{"formula": "La8Ir3", "sg": "R-3", "xc": "r²SCAN", "interband ε2 (0.5 eV)": 67, "interband ε2 (0.75 eV)": 50, "interband ε2 (1 eV)": 36, "interband ε2 (1.25 eV)": 29, "interband ε2 (1.5 eV)": 24, "interband ε2 (2 eV)": 15}
{"formula": "triclinic C12H7Cl4NO2S", "sg": "P-1", "xc": "r2SCAN+rVV10", "energy above hull [meV/atom]": 284, "cohesive energy [eV/atom]": 4.90, "density [g/cm³]": 1.74}